Calculated properties

When KCu2FeV2O9 (Cmcm) is calculated with r²SCAN+U, the mass per unit volume is 3.44 g cm⁻³ and the E_compound − E_competing phases is 29 meV per atom. When In2GeO2 (P2/m) is calculated with DFT-r2SCAN, the mass per unit volume is 5.75 g cm⁻³, the E_compound − E_competing phases is 10 meV per atom and the cohesive energy per atom is 4.10 eV/atom.